Simulation summary

At the SevenNet-0 (machine-learned potential) level, HgSc2Se2Te2 (C2) (+3% biaxial strain in the (001) plane, other dimensions held) shows an E_strained − E_unstrained of 7.465 meV/atom and a ⟨σ∥⟩ (tension positive) of 1.100 GPa.
According to Stillinger-Weber (force field), Zn₃S₂Se (R3m) (+1.5% biaxial strain in the (0001) plane) has an E_strained − E_unstrained of 3.823 meV/atom and a ⟨σ∥⟩ (tension positive) of 1.956 GPa.
According to r2SCAN meta-GGA, alpha-WO₃ (P4/ncc) (+1.5% uniaxial strain along [110]) has an E_strained − E_unstrained of 2.426 meV/atom and a σ_uniaxial (tensile > 0) of 3.749 GPa.
According to GGA-PBEsol, ceria (CeO₂) (Fm3̄m) (+1% biaxial strain in the (111) plane) has an E_strained − E_unstrained of 1.758 meV/atom and a ⟨σ∥⟩ (tension positive) of 2.403 GPa.
At the r²SCAN+rVV10 level, CaIn₂O₄ (calcium indium oxide) (Fd3̄m) (-3.6% biaxial strain in the (001) plane, other dimensions held) shows an E_strained − E_unstrained of 36.01 meV/atom and a ⟨σ∥⟩ (tension positive) of -12.12 GPa.
At the PET-OMat-S (machine-learned potential) level, wolframite-type NiMoO₄ (+2.4% uniaxial strain along [100], other dimensions held) (remark: not the ground state) shows an E_strained − E_unstrained of 4.042 meV/atom and a σ_uniaxial (tensile > 0) of 4.838 GPa.
According to WC, GaBP₂ (P4̄m2) (-0.5% uniaxial strain along [001]) has an E_strained − E_unstrained of 0.238 meV/atom and a σ_uniaxial (tensile > 0) of -0.931 GPa.
According to HSE06 hybrid DFT, Pb₄SnS₃Se₂ (Imm2) (-3% biaxial strain in the (100) plane, other dimensions held) has an E_strained − E_unstrained of 21.45 meV/atom and a ⟨σ∥⟩ (tension positive) of -4.655 GPa.
According to r2SCAN meta-GGA, LiInTe₂ (lithium indium telluride) (P3̄m1) (-1.5% uniaxial strain along [11-20]) has an E_strained − E_unstrained of 1.096 meV/atom and a σ_uniaxial (tensile > 0) of -0.878 GPa.
At the SevenNet-l3i5 (machine-learned potential) level, ilmenite-type NaNbO₃ (+2% biaxial strain in the (0001) plane, other dimensions held) shows an E_strained − E_unstrained of 8.964 meV/atom and a ⟨σ∥⟩ (tension positive) of 5.143 GPa.
At the PET-MAD-S 1.6 (machine-learned potential) level, BiO2 (C2/c) (+3% uniaxial strain along [001], other dimensions held) shows an E_strained − E_unstrained of 6.756 meV/atom and a σ_uniaxial (tensile > 0) of 4.983 GPa.
According to rigid-ion Morse (force field), ZrGeO₄ (Cmmm) (-1.5% uniaxial strain along [100]) has an E_strained − E_unstrained of 2.859 meV/atom and a σ_uniaxial (tensile > 0) of -5.547 GPa.
At the DFT-LDA level, CaTiF₆ (calcium titanium fluoride) (Fm3̄m) (+2% uniaxial strain along [110]) shows an E_strained − E_unstrained of 0.543 meV/atom and a σ_uniaxial (tensile > 0) of 0.639 GPa.
According to PET-MAD-S 1.6 (machine-learned potential), MgZn₂O₃ (magnesium zinc oxide) (I4̄m2) (-2.25% biaxial strain in the (110) plane) has an E_strained − E_unstrained of 4.052 meV/atom and a ⟨σ∥⟩ (tension positive) of -2.538 GPa.
At the r2SCAN meta-GGA level, Cs₂Y₂S₃Te (P3m1) (-4.5% biaxial strain in the (0001) plane) shows an E_strained − E_unstrained of 36.58 meV/atom and a ⟨σ∥⟩ (tension positive) of -4.417 GPa.
According to r²SCAN+rVV10, zinc-blende GaSb (F-43m) (+2.4% biaxial strain in the (111) plane) has an E_strained − E_unstrained of 11.92 meV/atom and a ⟨σ∥⟩ (tension positive) of 2.686 GPa.
According to SevenNet-0 (machine-learned potential), PbGe₂Te₃ (Cm) (+2% biaxial strain in the (001) plane) has an E_strained − E_unstrained of 1.681 meV/atom and a ⟨σ∥⟩ (tension positive) of 0.320 GPa.
At the r2SCAN meta-GGA level, chalcopyrite ZnSiN₂ (+0.5% biaxial strain in the (001) plane) shows an E_strained − E_unstrained of 0.445 meV/atom and a ⟨σ∥⟩ (tension positive) of 1.417 GPa.
At the r2SCAN meta-GGA level, CaSnS₂ (calcium tin sulfide) (P4/mmm) (+3% biaxial strain in the (001) plane, other dimensions held) shows an E_strained − E_unstrained of 19.09 meV/atom and a ⟨σ∥⟩ (tension positive) of 3.916 GPa.
At the PET-MAD-S 1.6 (machine-learned potential) level, Cs2La2SSe3 (P3m1) (+0.75% biaxial strain in the (0001) plane) shows an E_strained − E_unstrained of 0.874 meV/atom and a ⟨σ∥⟩ (tension positive) of 0.526 GPa.
According to GGA-PBEsol, Al₂NP (R3m) (-4.5% biaxial strain in the (0001) plane) has an E_strained − E_unstrained of 36.57 meV/atom and a ⟨σ∥⟩ (tension positive) of -8.791 GPa.
According to GAM, CdHgSTe (Pmm2) (+1.6% biaxial strain in the (001) plane, other dimensions held) has an E_strained − E_unstrained of 2.934 meV/atom and a ⟨σ∥⟩ (tension positive) of 1.158 GPa.
At the PET-OMat-S (machine-learned potential) level, tetragonal rutile VO₂ (-1% uniaxial strain along [110]) (remark: doubtful: it relaxed to a cell whose proportions differ from the given one's by over 8%) shows an E_strained − E_unstrained of 1.251 meV/atom and a σ_uniaxial (tensile > 0) of -4.017 GPa.
At the rVV10 level, MoN₂ (molybdenum nitride) (P6̄m2) (-2% biaxial strain in the (0001) plane) shows an E_strained − E_unstrained of 15.53 meV/atom and a ⟨σ∥⟩ (tension positive) of -12.88 GPa.